Task: estimate the ωB97X-D3(BJ) result for gaseous Mo(CO)2(N2)⁺ (quartet, cation of: dicarbonyl(dinitrogen)molybdenum) (remark: a ground state's spin is unsure).
Answer: highest Hirshfeld spin population among the CO ligands 0.14 and Hirshfeld spin population on the dinitrogen ligand 0.06

Q: What does ωB97X-D3(BJ) give for gaseous MnCl(CO)3⁻ (doublet, anion of: tricarbonylchloromanganese)?
A: The highest Hirshfeld spin population among the CO ligands is 0.04.

Q: What does ωB97X-D3(BJ) give for gaseous Fe(CO)3(NH3)⁻ (doublet, anion of: amminetricarbonyliron)?
A: The highest Hirshfeld spin population among the CO ligands is -0.07 and the Hirshfeld spin population on the NH3 ligand is 0.03.

Q: What does ωB97X-D3(BJ) give for gaseous Fe(CO)4(OH2)⁺ (doublet, cation of: aquatetracarbonyliron)?
A: The highest Hirshfeld spin population among the CO ligands is 0.02 and the Hirshfeld spin population on the aqua ligand is 0.02.

Task: estimate the ωB97X-D3(BJ) result for gaseous Ru(CO)3(NMe3)⁻ (doublet, anion of: tricarbonyl(trimethylamine)ruthenium).
Answer: highest Hirshfeld spin population among the CO ligands 0.26 and Hirshfeld spin population on the trimethylamine ligand 0.09

Task: estimate the ωB97X-D3(BJ) result for gaseous W(CO)5(OH2)⁺ (doublet, cation of: aquapentacarbonyltungsten).
Answer: highest Hirshfeld spin population among the CO ligands 0.15 and Hirshfeld spin population on the aqua ligand 0.04

Task: estimate the ωB97X-D3(BJ) result for gaseous Ni(CO)2(NCMe)⁺ (doublet, cation of: (acetonitrile)dicarbonylnickel).
Answer: highest Hirshfeld spin population among the CO ligands 0.03 and Hirshfeld spin population on the acetonitrile ligand 0.03

Task: estimate the ωB97X-D3(BJ) result for gaseous Mo(CO)5(PH3)⁺ (doublet, cation of: pentacarbonyl(phosphine)molybdenum).
Answer: highest Hirshfeld spin population among the CO ligands 0.09 and Hirshfeld spin population on the PH₃ ligand 0.05

Task: estimate the ωB97X-D3(BJ) result for gaseous Ru(CO)3(tBu-dad)⁺ (doublet, cation of: tricarbonyl(1,4-di-tert-butyl-1,4-diazabutadiene)ruthenium).
Answer: highest Hirshfeld spin population among the CO ligands 0.07 and Hirshfeld spin population on the 1,4-di-tert-butyl-1,4-diazabutadiene ligand 0.20